Calculated properties

formula; space group; functional; reflectance at 450 nm [%]; reflectance at 550 nm [%]; reflectance at 633 nm [%]; reflectance at 650 nm [%]
hexagonal FeZn₃; P6₃/mmc; r²SCAN; 50; 55; 56; 56
tetragonal Nb₆CrRh; I4/mmm; r²SCAN; 59; 61; 67; 68
cubic Ti₂CrNi; Fm3̄m; r²SCAN; 56; 55; 57; 58
rhombohedral Rb₂PaW₃O₁₂; R3̄m; r²SCAN; 17; 13; 12; 11
tetragonal Ca₅MgZn; P4/mmm; r²SCAN; 54; 67; 72; 72
orthorhombic La₂Pt₃Cu; Fmmm; r²SCAN; 52; 52; 47; 46
tetragonal Pt₁₅AgZn₄; P4/mmm; r²SCAN; 61; 67; 67; 68
monoclinic Au₅Sn₇; C2/m; r²SCAN; 79; 79; 80; 81
orthorhombic Ca₃AgAu₂; Cmmm; r²SCAN; 45; 55; 58; 58
orthorhombic CaNi₅Zn₇; Imm2; r²SCAN; 53; 58; 62; 63
orthorhombic ScPtAl₄; Cmcm; r²SCAN; 62; 59; 60; 60
AgSnGeS4; Imma; r²SCAN; 28; 28; 27; 27
Ba3Ni2Ga9; Immm; r²SCAN; 49; 55; 57; 57
Ni2RuPtAl4; R-3m; r²SCAN; 39; 49; 59; 61
tetragonal ordered Zr₀.₅Ti₂.₅Co₂; P4/mmm; r²SCAN; 54; 51; 50; 51
Sr2PdPt3Zn4; P-4m2; r²SCAN; 52; 63; 64; 64
orthorhombic La₃Mg₂Au₃In; Amm2; r²SCAN; 55; 61; 62; 62
TaW; C2/m; r²SCAN; 51; 53; 56; 56
hexagonal HfBeSi; P6₃/mmc; r²SCAN; 48; 50; 51; 51
orthorhombic Ti₃Ta₂Mo₃; Immm; r²SCAN; 54; 57; 59; 59
tetragonal NiCu₂Au; I4̄m2; r²SCAN; 57; 62; 62; 63
monoclinic ordered La₃GeTe₀.₅Se₁.₅; C2/m; r2SCAN+rVV10; 29; 28; 31; 31
tetragonal MgNi₄B₄; P4₂/n; r²SCAN; 49; 55; 53; 52
orthorhombic SrMg₆Cu₆; Immm; r²SCAN; 59; 79; 84; 85